DFT results

Within GGA-PBE, copper indium diselenide (P3m1) is found to have a lowest ω_opt(Γ) (< 0 if imaginary) of 35.25 1/cm.